TaNbS4 [P2/m]
functional: MACE-MPA-0 (machine-learned potential)
remark: doubtful: it includes the strain energy of another functional's geometry
alloy formation enthalpy from the R-3m parent compounds TaS2 and NbS2: -6.475 meV/atom